{"compound": "a single Ni adatom at a B step (with a triangular microfacet) of Au(111)", "method": "transition-state theory on RPBE with r2SCAN+rVV10's prefactor", "remark": "the same calculation in r2SCAN+rVV10 missed its lab check on barriers; the adatom is metastable, as it's lower once it enters or rearranges the surface; the prefactor is assumed, and may be tenfold off; only a scale, as the barrier is under 3 kT", "kex,down per path (T = 250 °C) [s⁻¹]": 1e+11, "kex,down per path (T = 400 °C) [s⁻¹]": 1.9e+11}